OH-covered m-HfO<sub>2</sub>(-111) (terminal hydroxyls: 2.3 nm⁻², bridging hydroxyls: 2.3 nm⁻²), reaction MoOCl4 → MoOCl3* + Cl*, surface cell area 1.31 nm² | r2SCAN+rVV10 (remark: other bonds change too) | product-state length of the newly formed Mo–O bond: 1.79 angstrom | product-state length of the newly formed Cl–Hf bond: 2.43 angstrom